Q: What does HSE06 on r2SCAN+rVV10 geometries give for a free-standing (001) slab of polar orthorhombic (Pca21) ZrO2 with 6 cation layers (polar axis c, with 2 × (O replaced by NH) on each face per 27 Å² cell, faces named by its polarization as cut) (remark: not checked against measurements; the film left that phase as it relaxed, and what it became depends on the search)?
A: The surface excess energy per unit area, averaged over the top and bottom surfaces and referenced to the crystal and free NH3 and H2O at 0 K is 2.674 J m-2 and the E − E_ref (ref.: bulk monoclinic P21/c with isolated NH3 and H2O at 0 K) is 805.2 meV per cation.

Q: What does LDA on r2SCAN+rVV10 geometries give for a free-standing (101) slab of polar orthorhombic (Pca21) HfO2 with 8 cation layers (polar axis c, with 1 HF taken up on each face per 36 Å² cell) (remark: not checked against measurements; includes the effect of the field from its faces' net charge)?
A: The surface excess energy per unit area relative to the parent crystal and gaseous HF at 0 K, averaged over both sides is 0.846 J m-2, the E − E_ref (ref.: bulk monoclinic P21/c with isolated HF at 0 K) is 288.9 meV per cation and the mean HF uptake energy per molecule, relative to the adsorbate-free film (negative if downhill) is -3.089 eV.

Task: estimate the HSE06 on r2SCAN+rVV10 geometries result for a free-standing (001) film of 2 cation layers cut from tetragonal (P42/nmc) Hf0.5Zr0.5O2 (indexed on a 3.6 × 3.6 × 5.2 Å cell, Hf and Zr in alternate planes, with 2 × (O replaced by 2 F) on each face per 26 Å² cell) (remark: not checked against measurements; the film left that phase as it relaxed, and what it became depends on the search).
Answer: surface excess energy per unit area, averaged over the top and bottom surfaces and referenced to the crystal and free HF and H2O at 0 K -1.357 J m-2, E − E_ref (ref.: bulk monoclinic P21/c with isolated HF and H2O at 0 K) -961.2 meV per cation and abs(E_vac(top face) − E_vac(bottom face)) 0.00 eV